Simulation summary

With LDA on r2SCAN+rVV10 geometries, we obtain for a Pca2_1 Hf0.5Zr0.5O2 (001) slab in vacuum (6 cation layers) (polar axis ∥ c, Hf–Zr alternating planes, 1×2 cell, 2(OH⁻ on +P face + H⁺ on −P face), 1 Zn on Hf and 1 V_O per 53 Å² cell, dopants at the +P surface, in its outermost cation layer) (remark: the same calculation in r2SCAN+rVV10 missed its lab check; the doped film is only metastable; the doped film is only metastable with the dopants in the middle; includes a rearrangement of a face with the dopants in the middle) a segregation energy from the film center, negative if favorable of -0.887 eV per Zn.
With r2SCAN on r2SCAN+rVV10 geometries, we obtain for an unsupported 6-cation-layer ZrO2 (001) slab cleaved from the monoclinic P21/c phase (bare 2×1 supercell of 54 Å² with 1 Zn substituting for Zr and 1 O vacancy, dopants in cation layer 2 from the surface) (remark: the same calculation in r2SCAN+rVV10 missed its lab check; the doped film is only metastable with the dopants in the middle) a segregation energy from the film center, negative if favorable of -0.597 eV per Zn.